wurtzite Al0.75Sc0.25N containing 16.7 at.% lanthanum relative to total cations, (0001) monodomain film, in-plane biaxial strain -1%, a single quasi-random Al28Sc12La8N48 configuration; DFT (r2SCAN) (remark: not checked against measurements); 33 component of the piezoelectric stress tensor e 1.68 C/m²; 31 component of the piezoelectric stress tensor e -0.69 C/m²; 15 component of the piezoelectric stress tensor e -0.61 C/m²; e31,eff of a substrate-clamped thin film -1.52 C/m²
breaking of the Ge-Si bond in a cluster model of SiGe, GeH(GeH3)(SiH3)-SiH3, on reaction with HF in the aqueous phase, 3 extra explicit H2O, [etchant] = 1 M, direct route, no adduct; ωB97M-V/SMD//B3LYP-D4 (remark: this method missed its lab check; ωB97M-V's barriers for Ge and SiGe are far above those from measured etch rates); ΔG‡ at 25 °C (maximum rise in G from the reactants or any prior minimum) 178.9 kJ mol⁻¹; lg(k/s⁻¹) per bond from Eyring theory at 25 °C and c(etchant) = 1 mol/L -18.6; log_10 of the per-bond second-order Eyring rate constant (M⁻¹ s⁻¹) at 25 °C in the dilute limit -18.6
gas-phase dissociative ionization e⁻ + ZrF4(NMe3) → ZrF4⁺ + NMe3 + 2 e⁻; B2GP-PLYP-D3(BJ)//ωB97X-D3(BJ) (remark: not checked against measurements); thermochemical threshold at 0 K 15.28 eV
amorphous oxide with a metal composition of In:Ga:Zn = 3:1:1, 98 O atoms, defect-free, melt-quenched sample 2; r2SCAN with semicore states (remark: such values missed their lab check; a learned potential made the glass); absolute oxygen-17 quadrupolar coupling C_Q averaged over all oxygen atoms 3.06 MHz; site-averaged magnitude of the ¹⁷O NMR quadrupolar coupling C_Q (32 sites with 3 metal atoms in the first coordination shell) 4.41 MHz; site-averaged magnitude of the ¹⁷O NMR quadrupolar coupling C_Q (66 sites with 4 metal atoms in the first coordination shell) 2.41 MHz
gallium zinc oxide (amorphous, 2 Ga per 1 Zn), O atom (bonded to 1 Ga and 2 Zn; to 1 Ga and 3 Zn without the defect; 2.58 Å from the defect) at interstitial H (charge +1; as a hydroxyl; nearest metals Ga at 2.4 Å, Ga at 2.5 Å, Zn at 2.8 Å, Zn at 2.9 Å and Zn at 3.3 Å); LAK on r2SCAN geometries (remark: such values missed their lab check; a learned potential made the glass; includes a lasting rearrangement of the glass); oxygen-17 quadrupolar coupling C_Q 4.75 MHz
aqueous conversion of [Co(SO4)(OH)(H2O)4]⁻ (octahedral, quartet, ligand bound by 1 sulfuryl O) to [Co(SO4)(OH)(H2O)2]⁻ (tetrahedral, quartet, ligand bound by 1 sulfuryl O), balanced by liquid water; ligand, in any protonation state: sulfate; r2SCAN-D4/SMD//B3LYP-D4 with no outer waters (remark: not checked against measurements); standard-state Gibbs free energy change (25 °C) 7.3 kJ mol⁻¹
α-quartz SiO2 (space group P3221), F on O's site next to Sn on Si's site, charge +1, atom: F with 1 Si at 1.61 Å, part of the defect; HSE06 ΔSCF on r2SCAN geometries (remark: such values missed their lab check, which had only other elements); F 1s core-level binding energy shift relative to substitutional F on the O site in charge state +1 -2.71 eV
H interstitial in amorphous In-Ga-Zn-O (In:Ga:Zn = 5:1:3), per-site values, averaged; HSE06 (relaxed in HSE06) + transition-state theory with r2SCAN prefactors (remark: a learned potential made the glass; not checked against measurements; only 4 of 24 sites gave a value; in r2SCAN it would probably ionise first at some sites; a larger cell would probably lower r2SCAN's barrier at most sites); log10(k/s⁻¹) for the lowest-barrier M–H → hydroxyl conversion at 100 °C, q = -1 1.5; log10(k/s⁻¹) for the lowest-barrier M–H → hydroxyl conversion at 250 °C, q = -1 4.8; log10(k/s⁻¹) for the lowest-barrier M–H → hydroxyl conversion at 400 °C, q = -1 6.7
gaseous MoCl5(AsH3), name: (arsine)pentachloromolybdenum; binary-encounter-Bethe (BEB) theory on Hartree-Fock orbitals with an ωB97M-V threshold (remark: not checked against measurements; its ionization threshold is unsure; Hartree-Fock's electronic state may differ from DFT's); maximum total electron-impact ionization cross section 23.5 Å²; electron energy E_max at peak ionization cross section 71 eV
a-InGaZnO4 at a low density of 5.53 g/cm³, In atom (with a share of the trapped electrons; neighbours O at 2.18, 2.18, 2.22, 2.28 and 2.46 Å; nearest metal Zn at 2.89 Å; 3.85 Å from the defect) at interstitial H (charge -1; as a hydroxyl; nearest metals Ga at 2.3 Å, Zn at 2.4 Å, Zn at 2.7 Å, Ga at 2.8 Å and In at 2.9 Å); DFT (r2SCAN) (remark: not checked against measurements; a learned potential made the glass; metals trap two of the electrons, and in HSE06 such forms are almost never as stable as charge +1; without the cell's charged background, about 0.2 eV higher per unit of positive charge; with the core hole its sign may differ); initial-state In 1s core-level binding energy shift relative to the In average in the defect-free film 0.44 eV; initial-state In 1s core-level shift (CLS) from the same atom's binding energy in the pristine structure 0.64 eV
perovskite SrTiO3 with 1 Ti replaced by Hf in a supercell of 4 formula units, film: (001), lattice clamped to: LaNiO3, space group: P4, axes: pseudocubic a ≤ b, single domain, 0 K, fixed strain; DFT (LDA) (remark: the same calculation in r2SCAN+rVV10 missed its lab check; for one orientation of the dopants; the cell is polar, so this may be a frozen ferroelectric's response; omits the quantum motion that keeps real SrTiO3 non-polar); secant permittivity along the film normal between ±1 MV/cm 39.6; out-of-plane induced polarization at 1 MV/cm (stiffer sense) 3.27 μC/cm2; stored energy density at an out-of-plane field of 1 MV/cm in the stiffer direction 1.61 J/cm³
La–Gd co-doped polar o-phase HfO2 (Pca2_1) with La on 6.25% and Gd on 6.25% of cation sites, compensated by vacancies on 3.12% of O sites, zero stress, single Hf28La2Gd2O62 SQS, lowest-energy unconstrained switching path found, 32 f.u. reversed; HSE06 on r2SCAN+rVV10 geometries (remark: not checked against measurements); ferroelectric switching barrier 15.0 meV per formula unit
amorphous oxide with a metal composition of In:Ga:Zn = 1:1:4, Zn atom (bonded to 4 O; 3.29 Å from the defect) at interstitial H (charge +1; as a hydroxyl; nearest metals Zn at 2.3 Å, Ga at 2.4 Å, Ga at 2.7 Å, Zn at 2.8 Å and Zn at 3.2 Å); LAK on r2SCAN geometries (remark: such values missed their lab check; a learned potential made the glass; includes a lasting rearrangement of the glass); ⁶⁷Zn NMR quadrupolar coupling parameter C_Q 40.2 MHz
hydrogen-covered germanium (001) 2×1 surface, reaction PH3(g) + H* → PH2* + H2(g) (exchange with a surface group; the two bonds swap partners) at a surface Ge atom, lateral cell area of 2.56 nm²; HSE06-D3(BJ)//r2SCAN+rVV10 (remark: not checked against measurements); adsorption energy before reaction (negative if bound) -0.33 eV; reaction energy ΔE, separated reactants → separated products -0.39 eV; reaction energy excluding product desorption (separated reactants to adsorbed products) -0.44 eV; energy required to desorb the gaseous product 0.05 eV
sapphire (Al2O3), H interstitial (H_i), N_defect = 1e20 cm^-3, charge state -1, free-carrier scattering omitted; HSE06 (partly with r2SCAN force constants) + T-matrix and Boltzmann transport (remark: the same calculation in r2SCAN missed its lab check on dopants that give free carriers; the defect's scattering is probably a little low); mean inverse phonon lifetime at 2 THz from defect-induced force-constant changes alone 0.77 ns⁻¹; mean inverse phonon lifetime at 3 THz from defect-induced force-constant changes alone 4.0 ns⁻¹; mean inverse phonon lifetime at 4 THz from defect-induced force-constant changes alone 13 ns⁻¹; mean inverse phonon lifetime at 6 THz from defect-induced force-constant changes alone 120 ns⁻¹; mean inverse phonon lifetime at 8 THz from defect-induced force-constant changes alone 120 ns⁻¹; mean inverse phonon lifetime at 12 THz from defect-induced force-constant changes alone 140 ns⁻¹
polar orthorhombic (Pca21) ZrO2 with Ge on 12.5% of the cation sites, with the dopants filling adjacent cation planes in turn, normal to the polar phase's a axis, stress-free, Zr28Ge4O64 cell, single domain, axis 1 the long one and 3 along the polarization as counted from fluorite; hybrid DFT (HSE06) (remark: not checked against measurements); d33 piezoelectric coefficient -1.3 pm/V; d31 piezoelectric coefficient -4.8 pm/V; d32 piezoelectric coefficient -1.9 pm/V; d15 piezoelectric coefficient -3.9 pm/V; d24 piezoelectric coefficient 8.5 pm/V; d33,f of a substrate-clamped film along the c axis -3.20 pm/V
gas-phase reaction InF(OH)2 → In(OH)2 + F; a collision-limit estimate on r2SCAN-D4//PBE0-D3(BJ) (remark: not checked against measurements); common logarithm of an upper bound on the high-pressure-limit rate constant in s⁻¹ at 200 °C -31.3; common logarithm of an upper bound on the high-pressure-limit rate constant in s⁻¹ at 300 °C -22.9; common logarithm of an upper bound on the high-pressure-limit rate constant in s⁻¹ at 400 °C -16.9
Si-Si scission by OH⁻(aq) (Si model cluster: SiH2(OH)-SiF3), 3 extra explicit H2O, [etchant] = 1 M, associative pathway; ωB97M-V/C-PCM//B3LYP-D4 (remark: this method missed its lab check; the change with temperature is unreliable); lg(k/s⁻¹) per bond from Eyring theory at 80 °C and c(etchant) = 1 mol/L 5.0
B2 LaMg; RPBE + Boltzmann transport with electron-phonon scattering (remark: the same calculation in r2SCAN missed its lab check); intrinsic (phonon-limited) resistivity ρ at 295 K 51.1 μΩ cm; carrier mean free path of the electrons at 295 K, as the ρλ product over the electron-phonon resistivity 3.21 nm
the gas-phase reaction [Zn(CF3)2]2 → 2 Zn(CF3)2; ωB97M-V//PBE0-D3(BJ) (remark: not checked against measurements; the dimer is a loose pair); ΔH_298K of dissociation 48.3 kJ mol⁻¹; reaction free energy at 298 K and 1 bar 3 kJ mol⁻¹; reaction free energy at 500 K and 1 bar -32 kJ mol⁻¹; reaction free energy at 700 K and 1 bar -67 kJ mol⁻¹
single W atom on free-standing ML 1H-WS2 with an in-plane S divacancy, both vacancies in the top face at adjacent sites, landing site when arriving from above; r2SCAN+rVV10 (remark: this method missed its lab check); height above the mid-plane of the sheet 1.77 Å
bare Ru(0001), reaction [C4H9S]* + CoCp(CO)2 → [C4H9S]Co(C5H5)(CO)* + CO (CoCp(CO)2 = dicarbonyl(cyclopentadienyl)cobalt) at a full inhibitor layer of butanethiol (bound by BuSH → C4H9S* + ½ H2; 5.7 per nm²), less one molecule per cell,, 1.57 nm² cell; optB88-vdW//r2SCAN+rVV10 (remark: not checked against measurements; a spectator ligand has slipped on or left its metal); ΔE_rxn (separated reactants → adsorbed products) -0.46 eV
CH3CCCCH3/Mo(110); rev-vdW-DF2; nearest-neighbour C_ads–Mo_surf distance 2.12 Å; r_max(C–C), adsorbate-internal bonds 1.51 Å
SiO2 on (001)-oriented Si (structure model 2), Si dangling bond (backed by three Si, a centre of the Pb family) near the interface, 1.2 Å into the Si from interface 2, total charge 0, reaction: Si-H + H′2 → Si-H′ + HH′; hybrid DFT (HSE06) (remark: one path at one site in one model; the reactants have a lower arrangement; this method missed its lab check); ETS − EIS 2.40 eV; reaction energy -0.11 eV